Calculated properties

Crystal & Space group & Case & Method & Elastic strain energy [meV per atom] & Axial stress under uniaxial loading (tensile positive) [GPa] \\
\hline
cubic ordered Ge0.5Sn2.5N4 & F-43m & [001] axis strained by +3%, remaining dimensions unchanged & SCAN & 9.739 & 8.447 \\